{"formula": "Ba3In2", "sg": "#139", "xc": "r2SCAN meta-GGA", "5p orbital population per Ba atom (occupied states)": 6.0, "occupied Ba 5p band centre relative to E_F [eV]": -14.41, "5s orbital population per In atom (occupied states)": 1.7, "occupied In 5s band centre relative to E_F [eV]": -5.07, "5p orbital population per In atom (occupied states)": 2.8, "occupied In 5p band centre relative to E_F [eV]": -1.09}